First-principles data

At the DFT (r2SCAN) level, the (01-15) surface of Y2Mn3Fe (space group R-3m) shows a specific surface energy of 1.41 J/m^2.
According to AMSET without the carriers' screening of phonons (r2SCAN's bands fitted to HSE06's, with spin-orbit coupling), Sr5Al2Sb6 (space group Pbam, no. 55) (temperature: 300, bands: hse06, carriers: electrons, doping: 19) has a μn at 300 K from AMSET of 88 cm2/V·s, an AMSET electron mobility along the second-best axis at 300 K of 120 cm2/V·s, a Fröhlich scattering fraction for electrons in the impurity-free crystal at 300 K of 93 %, an inverse electron lifetime due to polar phonons in the impurity-free crystal at 300 K of 54.4 per ps, an electron drift mobility μ computed using AMSET at a carrier density of 10¹⁹ cm⁻³ and 300 K of 67 cm2/V·s and an n-type electrical conductivity from AMSET at a carrier density of 10¹⁹ cm⁻³ and T = 300 K of 107 S/cm.
At the DFT (LDA) level, the hexagonal U2Mo (10-12) surface shows a specific surface energy of 2.62 J/m^2.
At the DFT (r2SCAN) level, Mn3Co3Ge2As (space group P-62m, no. 189) shows a theoretical electronic band gap of 0.00 eV.